First-principles data

| compound | space group | system | method | remark | result |
|---|---|---|---|---|---|
| NNb₂ | P3̄1m | Fᵢ, lowest-energy site, F referenced to gas-phase F₂ | r²SCAN+rVV10 on rescaled r²SCAN geometries | not checked against measurements | solution energy without ZPE correction -0.95 eV; solution energy E_sol with r²SCAN ZPE -0.89 eV |
| VN | P-6m2 | Y on V's site, rich limits set by the pure elements or spontaneous vacancies, ignoring other compounds | DFT (r2SCAN) | not checked against measurements; a structure wasn't relaxed in its final electronic state | defect formation energy of dissolved Y, V-rich chemical potentials, bulk Y reference 3.80 eV; defect formation energy of dissolved Y, N-rich chemical potentials, bulk Y reference 1.09 eV |
| interstitial Rb in porous organosilicate glass (SiCOH) (methyl:Si ratio 2:3) | - | charge state +1, EF at midgap, averaged over the lowest-energy site of each cell | r²SCAN+rVV10 on r²SCAN geometries | not checked against measurements; the glass is a bond-switching model | E_sol vs. bulk Rb -1.99 eV; insertion energy relative to an isolated Rb atom -2.82 eV |
| N₃Nb₄ | I4/mmm | Ga_N, lowest-energy inequivalent site | RPBE on r²SCAN geometries | not checked against measurements | E_sol(Ga) vs. bulk Ga and N₂ 5.73 eV |
| CoSi₂ | Fm3̄m | Hf_Co | optB86b-vdW on r²SCAN geometries | not checked against measurements | solution energy of Hf relative to bulk Hf and bulk Co 3.01 eV |
| NiSi | Pnma | Ca_Ni | DFT (r2SCAN) | not checked against measurements | solution energy of Ca relative to bulk Ca and bulk Ni 4.30 eV |
| PtAl2 | Fm-3m | Bi on Pt's site, rich limits set by the pure elements or spontaneous vacancies, ignoring other compounds | RPBE on r²SCAN geometries | not checked against measurements | defect formation energy of dissolved Bi, Pt-rich chemical potentials, bulk Bi reference 3.22 eV; defect formation energy of dissolved Bi, Al-rich chemical potentials, bulk Bi reference 0.58 eV |
| Au | Fm-3m | interstitial F, most stable site, F next to 4 Au, F taken from F2 gas | PBEsol on rescaled r²SCAN geometries | not checked against measurements | solution energy without ZPE correction 0.44 eV; solution energy E_sol with r²SCAN ZPE 0.46 eV |
| an extra Sc atom in porous organosilicate glass (SiCOH) with two methyl groups to three Si | - | charge 0, mean over cells' lowest sites | DD-PBE0 on r²SCAN geometries | not checked against measurements; the glass is a bond-switching model | insertion energy relative to an isolated Sc atom -1.97 eV |
| Si₂Ti | Cmcm | Zr_Si, lowest-energy inequivalent site | DFT (r2SCAN) | not checked against measurements | solution energy of Zr relative to bulk Zr and bulk Si 0.98 eV |
| cobalt interstitial in amorphous GeSe | - | charge state +2, EF at midgap, averaged over the lowest-energy site of each cell | DFT (r2SCAN) | not checked against measurements; a learned potential made the glass | E_sol vs. bulk Co 0.32 eV; insertion energy relative to an isolated Co atom -4.31 eV |
| MoP | P-6m2 | Os on Mo's site | RPBE on r²SCAN geometries | not checked against measurements | solution energy of Os relative to bulk Os and bulk Mo 1.49 eV |